Calculated properties

MgRhGa<sub>2</sub>(010) slab in Cmcm by r2SCAN => work function φ 3.77 eV